YAl2Si2(11-20) surface [P-3m1], 10.4 Å film
functional: r2SCAN+SOC
work function Φ: 4.01 eV

ScCd3, (0001)-cut slab, about 10 Å thick, with Ag for the outermost Cd
functional: r²SCAN
calculated band gap: 0.00 eV